Computed values

Rb5TlCl2Br4 [Cm] was studied in r²SCAN (remark: doubtful), where its directionally averaged hole effective mass (harmonic mean) equals 7.213 m₀.

Within TPSS, Ta2WMoO11 [R3m] (remark: doubtful) is found to have a directionally averaged hole effective mass (harmonic mean) of 2.237 m₀.

Within LDA, Mg2Cd4S4TeSe [Cm] is found to have a directionally averaged hole effective mass (harmonic mean) of 0.259 m₀.

Within GLLB-SC, CaMgC3 [Pmn21] is found to have a directionally averaged hole effective mass (harmonic mean) of 1.281 m₀.

Within GGA-PBEsol, ordered In$_{0.4}$Al$_{0.6}$P$_{0.4}$As$_{0.6}$ [C2, #5] is found to have a directionally averaged hole effective mass (harmonic mean) of 0.214 m₀, an arithmetic mean of the Voigt and Reuss shear moduli of 36.22 GPa, an aggregate Young's modulus Y (VRH) of 92.80 GPa, a Poisson's ratio (Hill) of 0.281 and a Vickers hardness (empirical model) of 5.469 GPa.

Within r²SCAN+D4, BeMg2SeS2 [Cm] is found to have a directionally averaged hole effective mass (harmonic mean) of 0.687 m₀.

ordered CdSe$_{0.125}$S$_{0.125}$Te$_{0.75}$ [Pm, #6] was studied in PBEsol+D3(BJ), where its directionally averaged hole effective mass (harmonic mean) equals 0.138 m₀.

Mg$_{4}$Ga$_{2}$BiSbN$_{8}$ [Pm, #6] was studied in HSE (remark: doubtful), where its directionally averaged hole effective mass (harmonic mean) equals 1.473 m₀.

CsTl$_{2}$H$_{3}$F$_{6}$ [C2/m, #12] was studied in HSE (remark: doubtful), where its directionally averaged hole effective mass (harmonic mean) equals 2.521 m₀.

Within LAK, an isolated sheet of O3-nickel(IV) oxide (3 layers) is found to have a directionally averaged hole effective mass (harmonic mean) of 3.162 m₀.

Within r²SCAN, corundum-type Mg$_{4}$Ta$_{2}$O$_{9}$ [P-3c1, #165] (remark: doubtful) is found to have a directionally averaged hole effective mass (harmonic mean) of 1.316 m₀.

Within r²SCAN, HgZn2Te3 [Cc] is found to have a directionally averaged hole effective mass (harmonic mean) of 0.162 m₀.